Calculated properties

r²SCAN predicts that a (110)-cut slab of Fe3PtNi2 (about 7 Å thick (on the ordered crystal's own axes), with Mn for the outermost Fe) has a density of states within about 0.2 eV of the Fermi level of 0.663 states/eV per atom, a spin polarisation near the Fermi level of -49.27 % and a largest spin moment on one atom of 4.169 μB.
HISS predicts that a (110) film of Mn4FePtNi4 (about 9 Å thick (on the ordered crystal's own axes), with Cr for the outermost Mn) has a work function of 4.0 eV.
r²SCAN predicts that a neutral arsenic antisite on the silver site in SrCaAg2As2 [No. 164] (24-atom cell) has a calculated gap between filled and empty levels of 0.170 eV.
HSE12s predicts that a sheet of Mg2Al2Se5 [P-3m1] (2 layers) has an ionization potential of 5.5 eV.
r²SCAN gives VIr2Zn(110) [No. 123] (3.9 Å film) a surface energy of 2.6 J/m2.
MACE-MPA-0 (machine-learned potential) gives Ga4GeSb2Te [No. 121] an elastic constant C44 of 32.39 GPa, a Poisson's ratio (Hill average) of 0.289, a longitudinal speed of sound in a polycrystal of 3.886 km/s, a transverse speed of sound in a polycrystal of 2.117 km/s and an elastic Debye temperature of 229.8 K.
HISS gives MoSi2-type Au2Al(100) (10.0 Å film) a calculated band gap of 0.0 eV. When bulk Au2Al (phase not stated) is measured, the band gap is 0 eV (metallic, no gap).
LDA gives TiTa(100) [No. 129] (11.4 Å film) (remark: doubtful: it includes the strain energy of another functional's geometry) a surface energy of 2.3 J/m2.